Calculated properties

crystal	space group	theory	remark	p-type doping limit above the VBM [eV]	depth of the n-type pinning level below EC [eV]
antifluorite Na2Se	-	r²SCAN+rVV10 with HSE06 band edges	-	0.44	-0.91
monoclinic ZrO2	-	r²SCAN with HSE06 band edges	-	1.10	-0.38
Ge3 Se2 Te1	P3m1	r²SCAN+rVV10 with HSE06 band edges	-	-0.48	0.56
Cu2 Rb2 S4 Ti1	P42/mcm	r²SCAN with HSE06 band edges	only lower bounds	0.08	0.49
Be1 Mg1 P4 Sn2	I-4	r²SCAN with HSE06 band edges	-	0.59	0.23
O8 P2 W1	C2/m	r²SCAN+rVV10 with HSE06 band edges	only lower bounds	1.24	-1.48
Ca5P8	C2/m	r²SCAN with HSE06 band edges	-	-0.12	-0.23
Ba3 O9 Sc4	R-3m	r²SCAN with HSE06 band edges	-	0.77	0.20